alpha-quartz silicon(IV) oxide [P3_221, #154], Ge-for-Si substitution next to a C-for-Si substitution, charge +1, spin 1/2, about C1 symmetry, nucleus: C with 3 O at 1.27 to 1.28 Å, part of the defect, 2.48 Å from the atom with the most spin / HSE06 hybrid DFT / principal ¹³C hyperfine value (smallest in size): -0.85 MHz / principal ¹³C hyperfine value (middle in size): -1.07 MHz / principal ¹³C hyperfine value (largest in size): 2.14 MHz / core-polarization part of the isotropic ¹³C hyperfine coupling: 0.01 MHz
4H-carborundum [P6_3mc, #186], B interstitial, 4H polytype, charge +2, spin 1/2, about C3v symmetry, nucleus: C with 1 B at 1.67 Å and 4 Si at 1.94 to 2.02 Å, 1.67 Å from the atom with the most spin, mean of 3 alike / HSE06 hybrid DFT / principal ¹³C hyperfine value (smallest in size): -1.76 MHz / principal ¹³C hyperfine value (middle in size): -2.08 MHz / principal ¹³C hyperfine value (largest in size): 11.7 MHz / core-polarization part of the isotropic ¹³C hyperfine coupling: -3.22 MHz
cubic diamond (carbon), NV center, charge -2, spin 1/2, about Cs symmetry, nucleus: C with 4 C at 1.49 to 1.55 Å, 1.49 Å from the atom with the most spin, mean of 2 alike / HSE06 hybrid DFT / principal ¹³C hyperfine value (smallest in size): -14.1 MHz / principal ¹³C hyperfine value (middle in size): -16.4 MHz / principal ¹³C hyperfine value (largest in size): -16.8 MHz / core-polarization part of the isotropic ¹³C hyperfine coupling: 1.96 MHz